Simulation summary

Crystal; Symmetry; Case; Theory; Remark; Result; experimental value
Cu2Co2PtNi; P4/mmm; -; DFT (PBEsol); -; net magnetization 0.68 μB per atom; -
ordered Ga0.75Al0.25P0.75As0.25; Amm2; -; r2SCAN meta-GGA; -; "min. optical phonon freq. at Γ (imag. as negative) 78.68 cm^-1; isotropic average of the lattice thermal conductivity tensor at room temperature 47.17 W/mK; isotopically pure lattice thermal conductivity κ_pure at room temperature, averaged over x, y and z 48.66 W/mK"; -
MoPAs; Cmc21; -0.75% biaxial strain in the (001) plane; DFT (PBEsol); -; atomic volume 15.3 Å^3/atom; -
ZnHfF6; Fm-3m; -; HSE06 hybrid DFT; -; "unit-cell edge length a 8.048 angstrom; volumetric mass density 4.559 g/cc; mean nearest-neighbor separation 1.994 angstrom"; -
HfSiO4; Pnc2; lattice parameters set to SiGeO4 values; r2SCAN meta-GGA; doubtful: two programs disagree under PBEsol; min. optical phonon freq. at Γ (imag. as negative) -76.65 cm^-1; -
karrooite (MgTi2O5); Cmcm; -; HSE06 hybrid DFT; -; calculated min. direct gap 4.530 eV; band gap = 3.6 eV (298 K)
WTaC2; P-3m1; -; r²SCAN+rVV10; -; calculated band gap 0.00 eV; -
VPd2Cu; I4/mmm; -; DFT (PBEsol); -; "near-Fermi-level density of states (DOS, window half-width ≈ 0.4 eV) 0.784 states/eV per atom; G_Hill 89.71 GPa; isotropic Young's modulus in the Voigt–Reuss–Hill (VRH) scheme 233.6 GPa; maximum atom-resolved spin moment 1.061 μ_B; Poisson's ratio νH in the Hill approximation 0.302; aggregate compressional wave velocity VP 5.569 km s⁻¹"; -
In4GaP5; I-4; -; mTASK; -; conduction-band effective mass 0.12 m₀; -
Nb4AuC2S; P-6m2; -; MACE-MPA-0 (machine-learned potential); -; atomic volume 14.6 Å^3/atom; -
Cd2AuAg; Fm-3m; -; r2SCAN meta-GGA; -; "volumetric mass density 11.75 g/cc; mean nearest-neighbor separation 2.897 angstrom; unit-cell edge length a 6.689 angstrom; ⟨dNN⟩ (Cd site, 8-fold coordination) 2.897 angstrom"; a = 6.646 Å (Heusler, 24.82 Ag, 25.11 Au, 50.07 at.% Cd)
Ti2MoAu; P4/mmm; -; DFT (PBEsol); -; "near-Fermi-level density of states (DOS, window half-width ≈ 0.2 eV) 0.846 states/eV per atom; mean magnitude of the group velocity on the Fermi surface 3.305 10⁵ m/s; G_Hill 47.72 GPa; isotropic Young's modulus in the Voigt–Reuss–Hill (VRH) scheme 131.2 GPa; stiffness matrix element C11 265.1 GPa; stiffness matrix element C12 143.1 GPa"; -